DFT results

Formula & Case & Theory & Remark & C_Q (e²qQ/h) of ¹¹⁵In [MHz] & Asymmetry parameter η of the electric field gradient tensor \\
\hline
amorphous InGaZnO4 of low density (5.53 g/cm³) & In atom (bonded to 5 O; 2.90 Å from the defect) at interstitial H (charge -1; as a hydroxyl; nearest metals Ga at 2.6 Å, Ga at 2.7 Å, Zn at 2.8 Å, In at 2.9 Å and In at 3.0 Å) & r²SCAN & such values missed their lab check, which had only other elements; a learned potential made the glass; metals trap two of the electrons, and in HSE06 such forms are almost never as stable as charge +1; includes a lasting rearrangement of the glass & 193 & 0.68 \\